Simulation summary

1. pyrite-type ruthenium ditelluride, point defect I_Te: HSE06 (+1/0) charge transition level above the VBM 0.74 eV, (+1/0) charge transition level below the CBM 0.00 eV
2. α-alumina, Mg_Al–Mg_Al center: HSE06 (remark: the host may rearrange around Mg_Al–Mg_Al(+2)) (+2/+1) charge transition level above the VBM 0.02 eV, (+2/+1) charge transition level below the CBM 8.09 eV
3. SrCuSeF (P4/nmm), Tm on Sr's site: HSE06 (remark: further charges may be stable; 4f levels left out) (+1/0) charge transition level above the VBM 2.46 eV, (+1/0) charge transition level below the CBM 0.03 eV
4. PtIn6Ge2O9 (Fm-3m), O vacancy, site 4b at 0.5 0.5 0.5: DD-RSH-CAM (remark: further charges may be stable) (+2/+1) charge transition level above the VBM 1.74 eV, (+2/+1) charge transition level below the CBM 1.09 eV, (+1/0) charge transition level above the VBM 2.06 eV, (+1/0) charge transition level below the CBM 0.78 eV
5. CuScHfS4 (Imma), point defect F_S, site 8i at 0.24 0.25 0.01: r2SCAN with HSE06 band edges (remark: further charges may be stable) (+1/0) charge transition level above the VBM 0.89 eV, (+1/0) charge transition level below the CBM 0.01 eV
6. LaZn3As3 (Pnma), point defect H_i: DD-RSH-CAM (+1/0) charge transition level above the VBM 0.32 eV, (+1/0) charge transition level below the CBM 0.00 eV
7. Cd2ZnSe3 (Imm2), Se on Cd's site: r2SCAN+rVV10 with HSE06 band edges (+2/+1) charge transition level above the VBM 0.08 eV, (+2/+1) charge transition level below the CBM 1.63 eV, (+1/0) charge transition level above the VBM 0.44 eV, (+1/0) charge transition level below the CBM 1.27 eV, (0/-2) charge transition level above the VBM 1.57 eV, (0/-2) charge transition level below the CBM 0.14 eV
8. beta-silicon nitride (P6_3/m), Ti_Si–V_N center: PBE0 (+3/+1) charge transition level above the VBM 0.70 eV, (+1/0) charge transition level above the VBM 2.24 eV, (0/-1) charge transition level above the VBM 3.21 eV, (-1/-2) charge transition level above the VBM 4.32 eV, (-2/-3) charge transition level above the VBM 5.95 eV
9. lanthanum copper oxysulfide (P4/nmm), point defect F_O: r2SCAN with HSE06 band edges (+1/0) charge transition level above the VBM 2.87 eV, (+1/0) charge transition level below the CBM 0.02 eV
10. KCu4AsS4 (P21), Cu on K's site: r2SCAN with HSE06 band edges (remark: further charges may be stable) (0/-2) charge transition level above the VBM 1.71 eV, (0/-2) charge transition level below the CBM 0.54 eV
11. CsSi(P2O7)F (P21), interstitial H: r2SCAN with HSE06 band edges (+1/-1) charge transition level above the VBM 3.92 eV, (+1/-1) charge transition level below the CBM 3.35 eV
12. Na3AgO2 (Ibam), point defect H_i: DD-RSH-CAM (+1/0) charge transition level above the VBM 2.43 eV, (+1/0) charge transition level below the CBM 1.15 eV, (0/-1) charge transition level above the VBM 3.02 eV, (0/-1) charge transition level below the CBM 0.56 eV